With r2SCAN+rVV10, we obtain for a surface F atom (bonded to 3 Zn; 1.9 Å below the surface's top heavy atom; one of 4 alike) of fluorinated wurtzite ZnO(10-10), with 11.9 F per nm² (remark: the surface is metastable, as it has a lower form) a shortest bond length F-Zn of 1.98 Å and a longest bond length F-Zn of 2.08 Å.